Simulation summary

| Compound | System | Theory | Remark | Drift mobility at 300 K (a) [cm²/(V s)] | Drift mobility at 300 K (c) [cm²/(V s)] |
|---|---|---|---|---|---|
| 1T-tin disulfide | conduction electrons | PBEsol on HSE06 bands | The power factor isn't converged with the carriers' mesh of wavevectors | 67 | 31 |